Computed values

Cu2TiCl6 (space group No. 148) by HSE06 => calculated Eg 2.03 eV